First-principles data

perovskite thallium manganese trifluoride ([001] axis strained uniaxially by +2.25%) was studied in GGA-PBE, where its magnetization M equals 0.00 μB/atom.